{"compound": "Cl replacing Al at the coincidence interface of RuAl(110) with O-terminated α-quartz SiO₂(0001)", "system": "most stable site, solute coverage 1 atom per 1.26 nm², 10:6 coincidence cell, 0° rotation, SiO₂ strained 1.1% and -1%", "method": "r²SCAN", "remark": "an idealized interface, with no sites tried inside the SiO2; the partner has distorted; may not be fully relaxed; the host has moments that may be an artifact; the interface was relaxed in a higher electronic state", "shortest Cl–Ru interatomic distance involving the solute [Å]": 2.40, "shortest Cl–Al interatomic distance involving the solute [Å]": 2.67, "shortest Cl–O interatomic distance involving the solute [Å]": 2.94, "shortest Cl–Si interatomic distance involving the solute [Å]": 3.17, "Bader charge of the Cl solute [e]": -0.62, "Voronoi atomic volume of segregated Cl [Å³]": 18.3}